ordered La2S0.5Se2.5 (Immm, no. 71) by r²SCAN => E_f -2.30 eV per atom
MgSc2GeO6 (P-6m2, no. 187) by r²SCAN => E_f -2.97 eV per atom
pyrite-type magnesium dioxide by PBEsol => E_f -1.82 eV per atom [experimental value: formation enthalpy = -148.9 kcal/mol, or -2.152 eV/atom (298 K)]
Pt5Rh2Al7 (Cmmm, no. 65) by BEEF-vdW => E_f -0.95 eV per atom
Ba2TiSTe2Se (Immm, no. 71) by MS2 (remark: doubtful: it includes the strain energy of another functional's geometry) => E_f -1.66 eV per atom
Ni3Cu4 (R3m) by PET-OMat-S (machine-learned potential) => E_f 0.01 eV per atom
Sc3Y2Ga2N7 (R3m) by HSE06 => E_f -1.40 eV per atom
Ca8Te3SeCl8 (C2/m, no. 12) by SevenNet-0 (machine-learned potential) => E_f -1.99 eV per atom
CuMnO2 (P-1, no. 2) by PBEsol => E_f -1.25 eV per atom
CdFeC2O6 (R-3, no. 148) by r2SCAN+rVV10 (remark: doubtful: it includes the strain energy of another functional's geometry) => E_f -1.50 eV per atom
TiZnGa2 (P4/mmm) by optB86b-vdW => E_f -0.40 eV per atom
GaBi (gallium bismide) (Pm-3m, no. 221) by r²SCAN => E_f 0.25 eV per atom
YZn2Ga (Cmcm) by r²SCAN => E_f -0.52 eV per atom
Rh3GaGe2 (P6/mmm, no. 191) by PBEsol => E_f -0.48 eV per atom
TiRhCoPb (F-43m, no. 216) by r²SCAN (remark: not the ground state) => E_f -0.27 eV per atom
Cu3Ag2In (C2, no. 5) by AM05 (remark: doubtful: it includes the strain energy of another functional's geometry) => E_f 0.04 eV per atom